DFT results

At the MACE-MPA-0 (machine-learned potential) level, CaO4PbRu (space group I4mm, No. 107) shows a lowest optical phonon at the zone centre (negative if imaginary) of -62.13 cm⁻¹. According to r²SCAN, As2In3P (space group I-4m2, No. 119) has a lowest optical phonon at the zone centre (negative if imaginary) of 52.56 cm⁻¹.